DFT results

monoclinic ZrO2 in P21/c, Re on Zr's site, net spin 1 μB at charge +2 and 2 μB at charge +1 / HISS / mass-weighted displacement ΔQ between the charge states (+2/+1) 1.90 amu^½ Å / largest displacement of an atom between the charge states (+2/+1) 0.11 Å